Formula; Symmetry; System; Functional; Result
ferric selenite; P6₃/m, no. 176; (10-10) surface plane, O-terminated, with Se and 2 O beneath; r²SCAN+U; surface formation energy 0.41 J/m^2
Mo₈P₅; Pm, no. 6; (10-1) surface plane, terminated by half a layer of P, with Mo beneath; r²SCAN; "average surface energy of the two slab faces 2.03 J/m^2; half the trace of the mean surface stress tensor (tensile positive) 2.9 N/m"